InGa$_2$AlO$_6$ (indium gallium aluminum oxide) in R$\bar{3}$, neutral missing Al atom, supercell of 40 atoms | TM | M$_{tot}$ per cell: 3 Bohr magnetons | maximum local spin moment: 0.268 Bohr magnetons
MgLa2SiO6 in I4/m, Au substituting for Mg, 1 in 4 | DFT-r2SCAN | M$_{tot}$ per cell: 1.001 Bohr magnetons | maximum local spin moment: 0.534 Bohr magnetons
K$_2$B$_2$Se$_7$ in P$\bar{1}$, neutral B-on-Se antisite (site 3 of 4), supercell of 44 atoms | HLE17 | M$_{tot}$ per cell: 1.074 Bohr magnetons | maximum local spin moment: 0.435 Bohr magnetons
NaAgF$_4$ (sodium silver fluoride) in Fmmm, Ca substitutional on Na, 1 of 4 replaced | MVS | M$_{tot}$ per cell: 1 Bohr magnetons | maximum local spin moment: 0.152 Bohr magnetons
Ca5CoO6 in C2/m, neutral Ca interstitial, 36-atom cell | DFT (LDA) | M$_{tot}$ per cell: 7 Bohr magnetons | maximum local spin moment: 2.414 Bohr magnetons
RbMg$_4$Sb$_3$ (rubidium magnesium antimonide) in R$\bar{3}$m, neutral missing Sb atom (8-fold site), supercell of 32 atoms | r2SCAN+D3(BJ)-ATM (remark: doubtful) | M$_{tot}$ per cell: 1 Bohr magnetons
InAl$_3$N$_4$ (indium aluminum nitride) in Pm, O substitutional on N (site 2 of 8), 1 of 16 replaced | DFT-PBEsol (remark: doubtful: the moment doesn't fit the electron count, so bands are partly filled on this k-mesh) | M$_{tot}$ per cell: 0.634 Bohr magnetons | maximum local spin moment: 0.066 Bohr magnetons
VPb$_2$O$_2$F$_5$ in P$\bar{1}$, Ag substitutional on Pb (site 1 of 2), 1 of 8 replaced | DFT-r2SCAN | M$_{tot}$ per cell: 1 Bohr magnetons | maximum local spin moment: 0.506 Bohr magnetons
ferroelectric orthorhombic ZrO$_2$, In substitutional on Zr, 1 of 8 replaced | DFT-PBEsol | M$_{tot}$ per cell: 0.999 Bohr magnetons | maximum local spin moment: 0.118 Bohr magnetons
wurtz-stannite GaCd$_2$AgS$_4$, Cu substitutional on Cd, 1 of 8 replaced | r2SCAN+D4 | M$_{tot}$ per cell: 1 Bohr magnetons | maximum local spin moment: 0.333 Bohr magnetons
CsKAgSb (cesium potassium silver antimonide) in Ama2, neutral missing K atom, supercell of 32 atoms | DD-r2SCANH (remark: doubtful) | M$_{tot}$ per cell: 1 Bohr magnetons
delafossite CoPdO$_2$, Li substitutional on Co, 1 of 7 replaced | DFT-r2SCAN (remark: doubtful) | M$_{tot}$ per cell: 1.015 Bohr magnetons
CuF$_3$ (copper fluoride) in P6$_3$22, neutral missing F atom, supercell of 24 atoms | DFT-r2SCAN (remark: doubtful: the cells may be in different spin or electronic states, so their differences needn't come from the stated change) | M$_{tot}$ per cell: 1 Bohr magnetons
Cs2PoAt6 in Fm-3m, Al substituting for Po, 1 in 4 | SCAN+rVV10 (remark: doubtful: the moment doesn't fit the electron count, so bands are partly filled on this k-mesh) | M$_{tot}$ per cell: 0.532 Bohr magnetons | maximum local spin moment: 0.059 Bohr magnetons
intermetallic FeGa$_3$ in P4$_2$/mnm, Li substitutional on Ga (3-fold site), 1 of 24 replaced | r2SCAN+rVV10 (remark: doubtful) | M$_{tot}$ per cell: 2 Bohr magnetons | maximum local spin moment: 1.589 Bohr magnetons
Li$_2$SiTeO$_6$ in R3, neutral missing Li atom (6-fold site), supercell of 70 atoms | DFT-PBEsol | M$_{tot}$ per cell: 1 Bohr magnetons | maximum local spin moment: 0.071 Bohr magnetons